crystal	space group	theory	calculated lowest direct band-gap energy E_dir [eV]
ordered Al0.25Ga0.75P0.75As0.25	Cm, #8	LDA	1.227
Ti2N2ClBr	Pmm2	PBEsol0	2.273